Calculations on NaSe2Y in R-3m, #166 with hybrid DFT (HSE06) yield a calculated direct band gap of 3.73 eV.
With DFT (r2SCAN), we obtain for niobium pentachloride (NbCl5) in P-1, #2 a heat of formation of -1.5 eV/atom. In experiments on NbCl5 (monoclinic, C2/m), the formation enthalpy is -797.5 kJ/mol (298 K).
Calculations on CrLaS3 in Pnma, #62 with a study of an altermagnet's splitting in HSE06 (with r2SCAN's k-mesh correction) (remark: from a coarse k-mesh) yield an average altermagnetic splitting ⟨ΔE⟩ from HSE06 of 0.049 eV.
With r2SCAN+rVV10, we obtain for As2Li2Sr in I4/mmm, #139 a D_calc of 4.13 g/cm3, a signed distance to the hull of all other phases (positive above) of -13 meV per atom and a crystal binding energy relative to isolated atoms of 3.26 eV/atom.